Computed values

Q: What does r2SCAN give for Pd$_2$AgAl in P4/mmm?
A: The electric field gradient V$_{zz}$ at Pd is 2.38 ×10²¹ V/m², the quadrupole asymmetry parameter for palladium is 0.00, the modulus of the palladium nuclear quadrupole coupling e²Qq/h is 38.0 MHz, the highest ν$_{NQR}$(Pd) is 11.4 MHz, the electric field gradient V$_{zz}$ at Ag is -1.64 ×10²¹ V/m² and the quadrupole asymmetry parameter for silver is 0.00.